r2SCAN+rVV10 run on C4H8CuF2N2O2 (P21/c) finished: mean Bader basin volume (N) = 13.9 Å³, mean Bader basin volume (H) = 3.7 Å³, mean Bader basin volume (Cu) = 9.2 Å³, mean Bader basin volume (C) = 10.4 Å³, mean Bader basin volume (O) = 16.1 Å³, mean Bader basin volume (F) = 14.9 Å³
r2SCAN+rVV10 run on CrUSe4 (P2/m) finished: mean Bader basin volume (Cr) = 11.1 Å³, mean Bader basin volume (U) = 19.3 Å³, mean Bader basin volume (Se) = 31.4 Å³
r2SCAN+rVV10 run on KCmGeS4 (P21) finished: mean Bader basin volume (K) = 21.6 Å³, mean Bader basin volume (Cm) = 19.5 Å³, mean Bader basin volume (Ge) = 12.1 Å³, mean Bader basin volume (S) = 31.1 Å³
r2SCAN run on Y11Au4In9 intermetallic (Cmmm) finished: mean Bader basin volume (Y) = 17.4 Å³, mean Bader basin volume (Au) = 29.7 Å³, mean Bader basin volume (In) = 32.7 Å³
r2SCAN run on Sc5ZrN6 (scandium zirconium nitride) (C2/m) finished: mean Bader basin volume (Sc) = 8.8 Å³, mean Bader basin volume (Zr) = 10.8 Å³, mean Bader basin volume (N) = 13.8 Å³
r2SCAN run on TiNi6Al intermetallic (P4/mmm) finished: mean Bader basin volume (Ti) = 8.7 Å³, mean Bader basin volume (Ni) = 12.6 Å³, mean Bader basin volume (Al) = 5.1 Å³
r2SCAN+rVV10 run on Rb2Y2USe6 (C2/m) finished: mean Bader basin volume (Rb) = 29.2 Å³, mean Bader basin volume (Y) = 15.3 Å³, mean Bader basin volume (U) = 20.8 Å³, mean Bader basin volume (Se) = 39.2 Å³
r2SCAN run on Mg2Pd3Ag (P-3m1) finished: mean Bader basin volume (Mg) = 5.5 Å³, mean Bader basin volume (Pd) = 22.1 Å³, mean Bader basin volume (Ag) = 17.2 Å³
r2SCAN run on KH2PO4 (Fdd2) finished: mean Bader basin volume (K) = 20.1 Å³, mean Bader basin volume (H) = 1.2 Å³, mean Bader basin volume (P) = 2.9 Å³, mean Bader basin volume (O) = 17.7 Å³
r2SCAN run on Ni3Bi4 intermetallic (C2/m) finished: mean Bader basin volume (Ni) = 14.3 Å³, mean Bader basin volume (Bi) = 27.0 Å³
r2SCAN+U run on CaCrO(PO4) (C2/c) finished: mean Bader basin volume (Ca) = 11.8 Å³, mean Bader basin volume (Cr) = 7.8 Å³, mean Bader basin volume (P) = 2.8 Å³, mean Bader basin volume (O) = 13.5 Å³
r2SCAN run on Co4IrGa5 intermetallic (P4/mmm) finished: mean Bader basin volume (Co) = 12.0 Å³, mean Bader basin volume (Ir) = 17.7 Å³, mean Bader basin volume (Ga) = 11.1 Å³